DFT results

Calculations on Cr1 O4 Y1 (space group I4₁22, no. 98) with r2SCAN+U yield an average QTAIM atomic volume of Y of 12.0 Å3, an average QTAIM atomic volume of Cr of 7.6 Å3 and an average QTAIM atomic volume of O of 14.9 Å3.
Calculations on K3Nd2SmSe6 (space group C2/m) with r2SCAN+rVV10 yield an E(VB) − E(VB−1) of 0.00 eV.
Calculations on Ba1 O14 P4 V2 (space group C2/c, no. 15) with r2SCAN+U yield a number of electrons in occupied 2p states per O atom of 5.0 and a centroid of the occupied O 2p PDOS (E_VBM = 0) of -4.55 eV.
Calculations on Al4 Ga1 Mo1 (space group P6₃22, no. 182) with r²SCAN yield an interband imaginary permittivity ε″ at 0.5 eV of 13, an interband imaginary permittivity ε″ at 0.75 eV of 14, an interband imaginary permittivity ε″ at 1 eV of 24, an interband imaginary permittivity ε″ at 1.25 eV of 23, an interband imaginary permittivity ε″ at 1.5 eV of 23 and an interband imaginary permittivity ε″ at 2 eV of 35.